{"compound": "amorphous InGaZnO4 of low density (5.53 g/cm³)", "system": "Zn atom (with a share of the trapped electrons; neighbours O at 1.94, 1.98 and 2.13 Å; nearest metal In at 2.52 Å; 2.7 Å from the defect) at an O vacancy holding one H (charge -1; as H on metal; the missing O was bonded to 1 In, 2 Ga and 1 Zn; nearest metals Ga at 1.8 Å, In at 2.5 Å, Ga at 2.5 Å, Zn at 2.7 Å and Zn at 2.9 Å)", "method": "LAK on r²SCAN geometries", "remark": "such values missed their lab check; a learned potential made the glass; it may ionize in a larger cell; metals trap two of the electrons, and in HSE06 such forms are almost never as stable as charge +1; includes a lasting rearrangement of the glass", "quadrupole coupling C_Q of ⁶⁷Zn [MHz]": -22.9, "field-gradient asymmetry η": 0.48}